Simulation summary

r2SCAN meta-GGA gives a substitutional vanadium impurity at the Ti site in ordered Hf0.5Ti0.5N (Pmmn) (1-in-8 replacement) a density of states within about 0.4 eV of the Fermi energy of 0.355 states/eV per atom.
GGA-PBEsol predicts that neutral C(i) in LiCoAs (P4/nmm) (24-atom cell, μi = μi(pure element)) has an E_f of 2.09 eV.
DFT-LDA predicts that B(C) (next to 1 Si) in ZrSiC2 (R3m) (1 in every 14, with +3.6% equibiaxial strain parallel to (0001) in the ordered crystal's frame) has a total spin moment ms of the cell of 0.987 μ_B and a largest on-site spin moment of 0.365 μ_B.
GGA-PBEsol gives a neutral P vacancy (site 4 of 6) in TaNbP2 (Cm) (36-atom cell) a density of states within about 0.4 eV of the Fermi energy of 0.308 states/eV per atom.
PET-OMat-S (machine-learned potential) gives a (110)-oriented VCo2Al surface (Fm-3m) (8.0 Å thin film) a specific surface energy of 2.19 J/m^2.
GGA-PBEsol gives NaLiSc2F8 (P2/m) (remark: doubtful: it includes the strain energy of another functional's geometry) a ΔHf of -3.57 eV/atom.
GGA-PBEsol predicts that a (101)-oriented copper(II) oxide surface (P4_2/mmc) (7.7 Å thin film) (remark: doubtful: it includes the strain energy of another functional's geometry) has a specific surface energy of 1.11 J/m^2.
GGA-PBE gives a (110)-oriented manganese metal surface (Fm-3m) (8.7 Å thin film) (remark: doubtful) an average nearest-neighbor distance of 2.318 Å, a geometric slab thickness excluding atomic radii of 7.070 Å and a closest atom–atom distance of 2.254 Å.
DFT-LDA predicts that a (100)-oriented Ni2MnGa surface (I4/mmm) (3.7 Å thin film) has a calculated band gap Eg of 0.00 eV. Experimentally, bulk Ni2MnGa (phase not stated) has a band gap of 0 eV (metallic, no gap).
DFT-LDA gives a (11-20)-oriented In2CS surface (R3m) (3.8 Å thin film) an EA of 4.24 eV.
PET-OMAD-S (machine-learned potential) gives diindium tritelluride (Imm2) a ΔHf of -0.26 eV/atom. In experiments on In2Te3 (F-43m), the formation enthalpy is -191.6 kJ/mol (298.15 K).
B3LYP gives neutral Be(S) (site 1 of 3) in CdBe4S3Se2 (R3m) (calculated in a cell of 40 atoms) a calculated largest gap near EF of 1.336 eV, a calculated ε(lowest unoccupied) − ε(highest occupied) of 1.336 eV and a largest on-site spin moment of 0.433 μ_B.
GGA-PBEsol gives the (11-20) surface of Co3Ge2 (P-6m2) (7.7 Å film) an average nearest-neighbor distance of 2.331 Å, a geometric slab thickness excluding atomic radii of 6.103 Å and a closest atom–atom distance of 2.221 Å.
GGA-PBEsol predicts that a (11-20)-oriented CoCu surface (P-6m2) (7.4 Å thin film) has a specific surface energy of 2.31 J/m^2.
PET-OMat-S (machine-learned potential) predicts that W2PN3 (Cm) has a transverse wave speed cT in a polycrystalline solid of 3.743 km/s and a Debye temperature from elastic constants of 554.2 K.
GGA-PBE gives W3MoGe2Si6 (Imm2) a ΔHf of -0.25 eV/atom.
DFT-LDA predicts that the (010) surface of VMnB2 (Amm2) (4.5 Å film) (remark: doubtful: it includes the strain energy of another functional's geometry) has a specific surface energy of 4.42 J/m^2.
r2SCAN+D3(BJ)-ATM gives a (100)-oriented Li2VAlO4 surface (Pmmn) (10.1 Å thin film) a magnetic moment of 0.25 μB/atom.
GGA-PBE gives Bi(Sn) in SrSnN2 (P4/nmm) (1-in-8 replacement) a ΔE_sub of 2.05 eV.
GGA-PBE gives a (010)-oriented B27 iron monoboride surface (4.4 Å thin film) a workfunction of 4.95 eV. As measured, FeB (Pnma) has a work function of 3.6 eV.
HSE06 hybrid DFT predicts that Cr(Ge) in ordered Ge0.5Si0.5O2 (P2_1/c) (1-in-8 replacement) has a calculated ε(lowest unoccupied) − ε(highest occupied) of 1.898 eV, a total spin moment ms of the cell of 2 μ_B and a largest on-site spin moment of 1.723 μ_B.
rev-vdW-DF2 predicts that the (110) surface of RuPdZnPb (P4mm) (6.8 Å film) has a workfunction of 4.57 eV.
DFT-LDA gives a (111)-oriented fluorite calcium fluoride surface (18.8 Å thin film) an IP of 8.41 eV. As measured, CaF2 (Fm-3m) has an ionisation energy of 11.96 eV (printed as work function, Fermi energy plus half the gap).
GGA-PBE predicts that F(O) (next to 1 Ga and 3 Zn) in IGZO (R3m) (1-in-16 replacement) has an a-axis length of 3.375 Å, a lattice parameter c of 26.52 Å, an avg. dopant–NN distance (4 neighbors) of 2.212 Å and a ΔV_atom/V_atom of 2.283 %.
GGA-PBE predicts that Mn(Ni) in C15 CaNi2 (Fd-3m) (dopant: Mn, 6.25%) has a density of states within about 0.4 eV of the Fermi energy of 0.777 states/eV per atom, a spin polarisation near the Fermi level of -5.17 %, a total spin moment ms of the cell of 3.921 μ_B and a largest on-site spin moment of 3.135 μ_B.
GGA-PBE predicts that a (110)-oriented 3C-aluminum nitride surface (10.8 Å thin film) has a calculated band gap Eg of 2.58 eV. When bulk AlN (zinc blende, F-43m) is measured, the band gap is 5.34 eV (indirect).
PW91 predicts that a (001)-oriented C49 titanium disilicide surface (Cmcm) (7.1 Å thin film) has a density of states within about 0.2 eV of the Fermi energy of 0.449 states/eV per atom.
GGA-PBEsol predicts that gamma-SnF2 (P41212) has an a-axis length of 5.049 Å, a lattice parameter c of 8.183 Å, a theoretical density of 4.990 g cm⁻³, an average nearest-neighbor distance of 2.127 Å and an average nearest-neighbor distance around Sn (CN = 4) of 2.225 Å. When SnF2 (monoclinic, C2/c) is measured, the density is 4.85 g/cm³.
PET-OMat-S (machine-learned potential) gives a (010)-oriented CGeSi4 surface (Imm2) (3.6 Å thin film) a specific surface energy of 0.92 J/m^2.
GGA-PBEsol predicts that In4Al2P3As3 (Cm) has a me* of 0.06 mₑ.
PBE+D3(BJ) gives BiAsN2F2 (C2/c) an a-axis length of 7.387 Å, a lattice parameter b of 12.16 Å, a lattice parameter c of 5.261 Å, a theoretical density of 6.195 g cm⁻³, an average nearest-neighbor distance of 1.834 Å and a conventional unit-cell parameter β of 127.5 degrees.
PBE+D3(BJ) gives Al3PN2 (Cmc2_1) (remark: doubtful) a directional harmonic mean hole mass ⟨1/mh*⟩⁻¹ of 1.676 mₑ.